Simulation summary

r2SCAN gives a Zn atom (bonded to 4 O; 3.23 Å from the defect) at an O vacancy holding one H (charge -1; as H on metal; the missing O was bonded to 3 In; nearest metals In at 1.6 Å, In at 2.1 Å, In at 2.2 Å, Ga at 2.9 Å and Ga at 3.5 Å) in amorphous InGaZnO4 generated with a cooling rate of 3 K/ps (remark: such values missed their lab check; a learned potential made the glass; metals trap two of the electrons, and in HSE06 such forms are almost never as stable as charge +1) a quadrupole coupling C_Q of ⁶⁷Zn of -26.8 MHz and a field-gradient asymmetry η of 0.51.